Crystal & System & Method & Remark & Average initial-state La 3d core-level shift (CLS, binding-energy scale) from pristine bulk for 2 atoms in the shell 3.4 Å from the defect center, lower in value of the shell's 2 environments [eV] & Initial-state La 3d core-level binding energy shift relative to the pristine crystal for an atom 3.4 Å from the defect center (higher value of 2 inequivalent site types at that distance) [eV] & La 3d binding-energy shift from the defect-free crystal in the initial-state approximation (average of 5 atoms 4.0 Å from the defect center) [eV] \\
\hline
A-La$_{2}$O$_{3}$ & germanium-on-lanthanum substitution, q = +1 & r2SCAN meta-GGA & such values missed their lab check, which had only other elements & 0.18 & 0.24 & 0.22 \\